{"compound": "Sr8AsP5", "space_group": "I-4", "system": "neutral H interstitial, 28-atom cell, from the pure elements", "method": "PET-MAD-S 1.6 (machine-learned potential)", "defect formation energy [eV]": -0.55}
{"compound": "Rb2GeCl4Br2", "space_group": "I4/mmm", "system": "neutral Ge vacancy, 36-atom cell, from the pure elements", "method": "HSE", "remark": "doubtful: it includes the strain energy of another functional's geometry", "defect formation energy [eV]": 7.04}
{"compound": "tetragonal Ti2ZnGa", "space_group": "P4/mmm", "system": "neutral vacancy on the Zn sublattice (VZn), 32-atom simulation cell, with respect to the elemental phases", "method": "r2SCAN+D3(BJ)-ATM", "defect formation energy [eV]": 2.14}
{"compound": "monoclinic HfTi2SnS8", "space_group": "P2/m", "system": "neutral vacancy on the S sublattice (VS) (next to 2 Sn and 1 Ti), 24-atom simulation cell, with respect to the elemental phases", "method": "GAM", "remark": "doubtful: it includes the strain energy of another functional's geometry", "defect formation energy [eV]": 0.61}
{"compound": "orthorhombic CoPTe", "space_group": "Pmn21", "system": "neutral Te-on-P antisite (TeP), 24-atom simulation cell, with respect to the elemental phases", "method": "HSE", "remark": "doubtful: it includes the strain energy of another functional's geometry", "defect formation energy [eV]": 1.32}
{"compound": "Hf4NbC5", "space_group": "C2/m", "system": "neutral Hf vacancy (site 1 of 2), 30-atom cell, from the pure elements", "method": "TM", "remark": "doubtful: it includes the strain energy of another functional's geometry", "defect formation energy [eV]": 9.90}
{"compound": "rhombohedral YCd2SbO6", "space_group": "R3", "system": "neutral vacancy on the Sb sublattice (VSb), 40-atom simulation cell, with respect to the elemental phases", "method": "HSE", "remark": "doubtful: it includes the strain energy of another functional's geometry", "defect formation energy [eV]": 14.27}
{"compound": "trigonal ordered Cd0.875Hg0.125S0.75Te0.25", "space_group": "P3m1", "system": "neutral vacancy on the Cd sublattice (VCd) (site 4 of 7), 48-atom simulation cell, with respect to the elemental phases", "method": "r2SCAN+D3(BJ)-ATM", "defect formation energy [eV]": 1.98}